Calculated properties

compound  space group  case  theory  Debye temperature from elastic wave velocities [K]  expt.
AlB2-type B₂Lu  -  -  GGA-PBEsol  633.7  -
CGe₅  I4̄m2  -  GGA-PBEsol  388.6  -
wurtzite ZnO  P63mc  at 8 GPa  GGA-PBEsol  349.4  ZnO (P63mc) at ambient pressure: Debye temperature 416 K
AlGaInN₃  P3m1  -  GGA-PBEsol  545.9  -